Computed values

| crystal | system | method | remark | result |
|---|---|---|---|---|
| a-InGaZnO4, bare surface | band of the antisymmetric deformation of CH3 bonded to two Zn (2 modes per cell) at the reacting site after the step AlMe2* → AlMe* + Me* (earlier: AlMe3 monomer dissociates at its bond to Me), 1.2 nm² cell | DFT-PBEsol | not checked against measurements; one small patch, and a learned potential made the glass; the product may have lower forms; rough, from few k-points | infrared intensity (per cell, summed over both in-plane directions) 9.0 km/mol |
| clean Si0.75Ge0.25(001)-2×1 | band of the wag of PH2 bonded to Si (one mode per cell) at the reacting site after the step PH3(g) → PH2* + H* (at the two atoms of one dimer (bare Si and bare Si)), 2.4 nm² cell | DFT-PBEsol | not checked against measurements; the product may have lower forms; rough, from few k-points | infrared intensity (per cell, summed over both in-plane directions) 97 km/mol |
| amorphous SiO2 slab bearing 4.1 OH per square nanometer of surface | band of the bend of OH bonded to Si (mixed with the Si-O stretch of OH bonded to Si; the higher in wavenumber of 2 such; one mode per cell) at the reacting site before the step O-H* + O-HfBr3* → (O)2HfBr2* + HBr (earlier: HfBr4 binds at O-H and loses Br as HBr), 1.5 nm² cell | r2SCAN+rVV10 | not checked against measurements; one small patch, and a learned potential made the glass | infrared intensity (per cell, field normal to the surface) 12 km/mol |
| clean Mo(110) surface | band of the C-H stretch of CH2 bonded to three Mo (the higher in wavenumber of 2 such; one mode per cell) at the reacting site after the step Me* → CH2* + H* (earlier: Me is adsorbed alone), 1.1 nm² cell | rev-vdW-DF2 | not checked against measurements; the product may have lower forms | infrared intensity (per cell, field normal to the surface) 1.4 km/mol |
| bare m-HfO2(-111) | band of the umbrella of CH3 bonded to N (mixed with the antisymmetric deformation of CH3 bonded to Si; 4 modes per cell) at the reacting site after the step SiMe2(NMe2)2 → SiMe2(NMe2)* + NMe2*, 1.3 nm² cell | r2SCAN+rVV10 | not checked against measurements; the product may have lower forms | infrared intensity (per cell, field normal to the surface) 0.7 km/mol |
| clean MgO(100) | band of the antisymmetric N-C stretch of CH3 bonded to N (one mode per cell) at the reacting site after the step SiMe3(NMe2) → SiMe3* + NMe2*, 1.4 nm² cell | HSE06-D3(BJ) | not checked against measurements; the product may have lower forms | infrared intensity (per cell, field normal to the surface) 0.0 km/mol |
| Si (001) (2×1 phase, H-capped elsewhere) | band of the antisymmetric deformation of SiH3 bonded to C (2 modes per cell) at the reacting site after the step Si2H6(g) → SiH3* + SiH3* (at the two atoms of one dimer (bare Si and bare C)), 2.4 nm² cell | rev-vdW-DF2 | not checked against measurements; the product may have lower forms | infrared intensity (per cell, field normal to the surface) 11 km/mol |
| β-Si3N4(0001) with 6.0 NH2 and 6.0 NH per nm² | band of the symmetric N-H stretch of weakly hydrogen-bonded NH2 bonded to Si (3 modes per cell) at the reacting site before the step N-H* + SiPh(OMe)3 → N-SiPh(OMe)2* + MeOH, 1.5 nm² cell | DFT-PBEsol | not checked against measurements; rough, from few k-points | infrared intensity (per cell, summed over both in-plane directions) 760 km/mol |
| bare Ru(0001) | band of the skeletal bend at Mo bonded to five F and three Ru (mixed with the skeletal bend at Ru bonded to F and 9 Ru; one mode per cell) at the reacting site after the step MoF6 → MoF5* + F*, 1.0 nm² cell | DFT-PBEsol | not checked against measurements; the product may have lower forms | infrared intensity (per cell, field normal to the surface) 0.0 km/mol |
| hydroxylated hexagonal La2O3(0001) surface with 10.0 OH/nm² | band of the O-H stretch of weakly hydrogen-bonded OH bonded to three La (the higher in wavenumber of 2 such; 2 modes per cell) at the reacting site before the step O-H* + MoO2Cl2 → O-MoO2Cl* + HCl, 1.2 nm² cell | DFT-PBEsol | not checked against measurements; one of several forms of this termination | infrared intensity (per cell, field normal to the surface) 13 km/mol |
| Ge(100)-(2×1), with one H on each dimer atom | band of the Ge-N stretch of N bonded to two C and Ge (mixed with the skeletal bend at N bonded to two C and Ge; the higher in wavenumber of 2 such; one mode per cell) at the reacting site after the step Ge-H* + Hf(NEtMe)4 → Ge-NEtMe* + HfH(NEtMe)3, 1.3 nm² cell | DFT-PBEsol | not checked against measurements; the product may have lower forms; rough, from few k-points | infrared intensity (per cell, summed over both in-plane directions) 36 km/mol |